DFT results

Within PBEsol on rescaled r2SCAN geometries, F trapped at a vacancy in iridium [Fm-3m, no. 225] (equilibrium vacancies, 1 bar HF + 1 bar H$_{2}$, compound formation excluded) (remark: not checked against measurements) is found to have a log10 of the solubility in F atoms per host atom (100 °C) of -67.6, a log10 of the solubility in F atoms per host atom (400 °C) of -38.9 and a log10 of the solubility in F atoms per host atom (800 °C) of -25.5.
Within B2GP-PLYP-D3(BJ)//ωB97X-D3(BJ), the gas-phase dissociation Mo(OH)3 → Mo(OH)2 + OH (remark: not checked against measurements) is found to have a bond dissociation energy at 0 K of 4.47 eV.
Within PBEsol + defect scattering theory, a vanadium substitutional in ruthenium [P6$_{3}$/mmc, no. 194] is found to have a residual resistivity in the dilute limit (averaged over directions) of 2.13 μΩ cm per at.%.
Within scalar-relativistic r2SCAN, an isolated pair of neutral Rb and Ag atoms (lowest electronic state found) is found to have a highest occupied orbital energy (2.2 Å apart) of -3.51 eV, a highest occupied orbital energy (2.4 Å apart) of -3.51 eV and a highest occupied orbital energy (2.6 Å apart) of -3.47 eV.
Within PBEsol (partly with r2SCAN force constants) + T-matrix and Boltzmann transport, As replacing O in rocksalt magnesium oxide (defect density 1e20 cm-3, +1 charge state, 2 unpaired spins, electron-phonon scattering not included) (remark: the same calculation in r2SCAN missed its lab check on dopants that give free carriers; the defect's scattering is probably a little low; leaves out scattering by the defect's spin or reorientation) is found to have a lattice thermal conductivity at 300 K (free paths limited by boundaries to 20 nm) of 14.4 W/(m K), a lattice thermal conductivity at 300 K (free paths limited by boundaries to 100 nm) of 20.7 W/(m K) and a lattice thermal conductivity at 300 K (free paths limited by boundaries to 1000 nm) of 26.8 W/(m K).
the unimolecular decomposition of InHI$_{2}$(g) to InHI(g) and I(g) was studied in r2SCAN-D4//ωB97X-D3(BJ) (remark: not checked against measurements), where its bond dissociation energy at 0 K equals 2.74 eV.
A pair made of C replacing O and Si replacing Hf in monoclinic hafnium oxide [P2$_{1}$/c, no. 14] (charge +2, at a 3-fold site of O, C1 symmetry, local vibrational mode: the highest of 2) was studied in RPBE at r2SCAN's lattice (remark: its lab check passed, but had no case like this), where its harmonic wavenumber equals 1020 cm-1.
The reaction O-H* + MoO2Cl2 → O-MoOCl2(OH)* at a full inhibitor layer of ethanol (bound by EtOH + OH* → C2H5O* + H2O; 4.7 per nm²), less one molecule per cell, on amorphous Ta$_{2}$O$_{5}$ surface bearing 4.7 OH groups per nm² (cell footprint 1.27 nm²) was studied in r2SCAN+rVV10 (remark: one patch of a glass that a learned potential made; the slab has a lower form), where its Bader charge of the reacting H atom at the transition state equals 0.65 e and its Bader charge of the reacting Mo atom at the transition state equals 2.60 e.